Simulation summary

[RPBE//rev-vdW-DF2] CH3C(C)CHC(C)CH3* → CH3C(C)CHCCH3* + C* on Ru(0001): activation barrier from the adsorbed reactant = 1.65 eV
[RPBE//rev-vdW-DF2] reaction Rh(CH2CHCHCH)(Cp)* → Rh(Cp)* + CH2CHCHCH* on Rh(111): activation barrier from the adsorbed reactant = 0.16 eV
[RPBE//rev-vdW-DF2] reaction C6H6* → CHCHCHCHCHCH* on Mo(110): activation barrier from the adsorbed reactant = 1.11 eV, energy of the transition state relative to the gas-phase reactant = 0.17 eV
[optB88-vdW//rev-vdW-DF2] surface dissociation step CH3C* + * → CH2C* + H* on Al/Ir-terminated IrAl(110) (remark: the same calculation in rev-vdW-DF2 missed its lab check): activation barrier from the adsorbed reactant = 0.83 eV
[optB88-vdW//rev-vdW-DF2] I loss from adsorbed MoNI3 to give MoNI2* and I* on β-Mo2N(001) with Mo/N termination (remark: the same calculation in rev-vdW-DF2 missed its lab check; the program warned about an electronic state): activation barrier from the adsorbed reactant = 0.04 eV
[r2SCAN+rVV10//rev-vdW-DF2] reaction Si(CH3)(N(C(CH3)(NCH3))(CH3))* → SiN(C(CH3)(NCH3))(CH3)* + CH3* on Ir(111) (remark: the same calculation in rev-vdW-DF2 missed its lab check): activation barrier from the adsorbed reactant = 1.63 eV
[r2SCAN+rVV10//rev-vdW-DF2] elementary step HI* → H* + I* over the silicon-terminated (10-11) facet of hexagonal MoSi2 (remark: the same calculation in rev-vdW-DF2 missed its lab check): activation barrier from the adsorbed reactant = 0.05 eV, energy of the transition state relative to the gas-phase reactant = -0.26 eV
[optB88-vdW//rev-vdW-DF2] surface dissociation step CH3N* + * → CH3* + N* on Al/Ni-terminated NiAl(110) (remark: the same calculation in rev-vdW-DF2 missed its lab check): activation barrier from the adsorbed reactant = 1.98 eV